Computed values

| compound | symmetry | case | theory | average DOS within approximately ±0.4 eV of the Fermi level [states/eV per atom] | spin polarization near the Fermi level [%] | total magnetization of the cell [μB] | maximum spin magnetic moment on a single atom [μB] |
|---|---|---|---|---|---|---|---|
| PtNiCu2 | I4/mmm | rhodium at the nickel position (Rh_Ni), 1 of 8 replaced | AM05 | 1.379 | -13.09 | 2.414 | 0.242 |